Calculated properties

compound, symmetry, case, functional, remark, calculated band gap [eV]
ZnInAsSe, R3m, "+4.5% biaxial strain in the (0001) plane, other dimensions held", SCAN, -, 0.20
SrWF6, Fm-3m, started as I4/m, BEEF-vdW, -, 0.00
NS, No. 14, -, vdW-DF2, -, 2.26
TiRh2Al5, No. 8, "+1.6% strain along [001], no Poisson relaxation", HSE03+SOC, -, 0.00
RbAlAsH, No. 186, at the lattice parameters of RbAlPH, HSE06, -, 2.60
W2PtCo2Si4, No. 156, -, HSE06, -, 0.00
PF3, No. 40, -, GW (G0W0@r2SCAN), -, 10.28
Zr4S4Se3Te, No. 156, -, HSE06+D3(BJ), -, 0.00
PdNiPtSi2, Pmc21, +2.4% biaxial strain in the (100) plane, r2SCAN, -, 0.00
Ni8AgAu3, No. 187, -, LDA, -, 0.00
V2Sb, No. 139, -, HSE06, -, 0.00
CdHg3STe3, Amm2, +1% biaxial strain in the (001) plane, r2SCAN+D3(BJ), -, 0.00
AlCu6, No. 12, -, HSE06, -, 0.00
Ge4Si5C3, No. 6, at 4 GPa, HSE06, -, 0.00
TiVCr2N4, Pmmm, -, OFR2, doubtful, 0.00
C6H4ClNO2, No. 1, -, DD-r2SCANH, -, 5.83